Computed values

## wurtzite GaN (P63mc), In on Ga's site next to a vacancy of Ga, charge -1, spin 1, about Cs symmetry, nucleus: Ga with 4 N at 1.85 to 1.98 Å, 3.3 Å from the atom with the most spin, mean of 2 alike
DD-PBE0 on HSE06 geometries results
e²qQ/h for ⁶⁹Ga: -25.4 MHz
Voronoi spin population of the atom: -0.001 electrons